- Fe₃Pt₂Mn₃ in R3̄m, at 3 GPa: HISS (remark: not the ground state; doubtful: the run may have ended in a false, metastable or unconverged electronic or spin state) net moment 2.3 μB/atom